First-principles data

PET-OMat-S (machine-learned potential) run on Ge₂Sb₂Te₅ (GST-225) (Cm, #8), +2.4% uniaxial strain along [001], other dimensions held finished: energy relative to the unstrained structure = 2.837 meV per atom, uniaxial stress (tension positive) = 1.101 GPa
PBE run on Mg3Zn2S5 (Immm), -3% uniaxial strain along [010] finished: energy relative to the unstrained structure = 7.089 meV per atom, uniaxial stress (tension positive) = -4.156 GPa
CHGNet 0.3.0 (machine-learned potential) run on NiS (Fm-3m), -1% biaxial strain in the (001) plane finished: energy relative to the unstrained structure = 5.786 meV per atom, average of the two in-plane principal stresses (tension taken as positive) = -5.872 GPa
MACE-MPA-0 (machine-learned potential) run on Ba2PdO3 (Immm), -1.5% biaxial strain in the (001) plane finished: energy relative to the unstrained structure = 3.601 meV per atom, average of the two in-plane principal stresses (tension taken as positive) = -2.196 GPa
PET-MAD-S 1.6 (machine-learned potential) run on TiRuIrAl (P4mm, #99), +3% uniaxial strain along [001], other dimensions held finished: energy relative to the unstrained structure = 14.90 meV per atom, uniaxial stress (tension positive) = 10.69 GPa
PET-OMAD-S (machine-learned potential) run on ordered In₀.₇₅Al₀.₂₅N (Cm, #8), +0.75% biaxial strain in the (001) plane finished: energy relative to the unstrained structure = 1.149 meV per atom, average of the two in-plane principal stresses (tension taken as positive) = 1.700 GPa
PET-MAD-S 1.6+D3(BJ) (machine-learned potential) run on WMoS2Se2 (P3m1), +1.5% biaxial strain in the (0001) plane, other dimensions held finished: energy relative to the unstrained structure = 6.470 meV per atom, average of the two in-plane principal stresses (tension taken as positive) = 3.512 GPa
SevenNet-l3i5 (machine-learned potential) run on Ag2Cu3Se4 (P-43m), -0.8% biaxial strain in the (001) plane finished: energy relative to the unstrained structure = 0.180 meV per atom, average of the two in-plane principal stresses (tension taken as positive) = -0.165 GPa
PET-OMat-S+D3(BJ) (machine-learned potential) run on In2Al3As5 (I-4m2), +1.5% shear strain between [100] and [001] finished: energy relative to the unstrained structure = 0.768 meV per atom, shear component of the stress tensor = 0.651 GPa
MACE-MPA-0 (machine-learned potential) run on PtNi₃GeSi₃ (Pm, #6), +2.4% biaxial strain in the (001) plane finished: energy relative to the unstrained structure = 9.802 meV per atom, average of the two in-plane principal stresses (tension taken as positive) = 4.734 GPa
PET-OMat-S (machine-learned potential) run on Co3NiSi8 (Cmmm), +1% uniaxial strain along [100] finished: energy relative to the unstrained structure = 0.667 meV per atom, uniaxial stress (tension positive) = 1.664 GPa
SevenNet-l3i5 (machine-learned potential) run on ordered Sn₀.₄₃₇₅Si₀.₅₆₂₅ (R3m, #160), -3% biaxial strain in the (0001) plane finished: energy relative to the unstrained structure = 15.75 meV per atom, average of the two in-plane principal stresses (tension taken as positive) = -3.220 GPa